NaScAs2O7 (C2) / r²SCAN / closest As–O contact distance 1.66 Å / closest Sc–O contact distance 2.07 Å / closest Na–O contact distance 2.27 Å
SrMo2O5(SeO3)2 (P-1) / r2SCAN+rVV10 / closest Se–O contact distance 1.66 Å / closest Mo–O contact distance 1.71 Å / closest Sr–O contact distance 2.51 Å
Ag3AsSe4 (I-42m) / r2SCAN+rVV10 / closest As–Se contact distance 2.37 Å / closest Ag–Se contact distance 2.60 Å
(H3O)2ZrF6 (C2/c) / r2SCAN+rVV10 / closest O–H contact distance 1.01 Å / closest H–F contact distance 1.45 Å / closest Zr–F contact distance 2.03 Å
aluminum thiophosphate (P222) / r2SCAN+rVV10 / closest P–S contact distance 2.06 Å / closest Al–S contact distance 2.25 Å
silver iron vanadium oxide (Ag3FeV2O8) (C2/c) / r2SCAN+U / closest V–O contact distance 1.69 Å / closest Fe–O contact distance 1.99 Å / closest Ag–O contact distance 2.30 Å
PbFCl-type NdSeF / r²SCAN / closest Nd–F contact distance 2.55 Å / closest Nd–Se contact distance 3.02 Å
RbZnP3O9 (R32) / r²SCAN / closest P–O contact distance 1.49 Å / closest Zn–O contact distance 2.08 Å / closest Rb–O contact distance 2.98 Å